Calculated properties

Calculations on the Sb–Cl complex (Sb_Si–Cl_i) in Si (q = 0, point group C1) with r2SCAN (remark: may depend on the cell's size and k-points) yield a chlorine–silicon bond distance in the defect center of 2.080 Å and a net spin magnetic moment of 0 μB.